formula & symmetry & system & functional & result \\
\hline
WSeTe & P-6m2 & +3% biaxial strain in the (0001) plane, other dimensions held & PBE+D3(BJ) & strain energy per atom 23.13 meV per atom; half-trace of the in-plane stress tensor (compression negative) 5.342 GPa \\
CuAu-ordered GaAlAs2 & P-4m2 & -1% biaxial strain in the (001) plane & PBEsol & strain energy per atom 1.612 meV per atom; half-trace of the in-plane stress tensor (compression negative) -1.137 GPa \\
TiSi$_{2}$O$_{6}$ & C2, No. 5 & -3.6% strain applied along the [010] axis & rigid-ion Morse (force field) & strain energy per atom 3.588 meV per atom; uniaxial stress (+ tensile, − compressive) -2.265 GPa \\
CdZn$_{2}$O$_{3}$ & Imm2, No. 44 & under biaxial strain of +1.5% in the (100) plane & PBE & strain energy per atom 3.333 meV per atom; half-trace of the in-plane stress tensor (compression negative) 2.730 GPa \\
Mn3Ir & P63/mmc & +0.8% biaxial strain in the (11-20) plane & PET-OMAD-S (machine-learned potential) & strain energy per atom 2.405 meV per atom; half-trace of the in-plane stress tensor (compression negative) 4.173 GPa \\
In$_{5}$GaNAs$_{5}$ & Cm, No. 8 & -1.5% strain applied along the [001] axis & PET-OMat-S (machine-learned potential) & strain energy per atom 1.013 meV per atom; uniaxial stress (+ tensile, − compressive) -0.824 GPa \\
Ba$_{3}$ZrTi$_{2}$O$_{9}$ & P4/mmm, No. 123 & under biaxial strain of -1.5% in the (100) plane & SevenNet-0 (machine-learned potential) & strain energy per atom 6.312 meV per atom; half-trace of the in-plane stress tensor (compression negative) -4.974 GPa \\
Si5Ge3 & P-43m & -2% biaxial strain in the (110) plane & PET-OMat-S (machine-learned potential) & strain energy per atom 9.460 meV per atom; half-trace of the in-plane stress tensor (compression negative) -3.610 GPa \\
ordered Mg$_{0.5}$Zn$_{0.5}$O & P3m1, No. 156 & under biaxial strain of +0.5% in the (0001) plane & PET-OMat-S (machine-learned potential) & strain energy per atom 0.391 meV per atom; half-trace of the in-plane stress tensor (compression negative) 1.001 GPa \\
14H-silicon carbide & - & -3.6% (0001) biaxial strain, out-of-plane dimension fixed & PBEsol & strain energy per atom 57.70 meV per atom; half-trace of the in-plane stress tensor (compression negative) -25.70 GPa \\
Mn$_{2}$Co$_{3}$Ni$_{3}$ & P-4m2, No. 115 & +2% strain applied along the [001] axis & MACE-MPA-0 (machine-learned potential) & strain energy per atom 2.607 meV per atom; uniaxial stress (+ tensile, − compressive) 3.742 GPa \\
ordered MnP$_{0.5}$As$_{0.5}$ & Pmc2$_{1}$, No. 26 & under biaxial strain of +1.5% in the (001) plane & SevenNet-0 (machine-learned potential) & strain energy per atom 2.600 meV per atom; half-trace of the in-plane stress tensor (compression negative) 2.171 GPa \\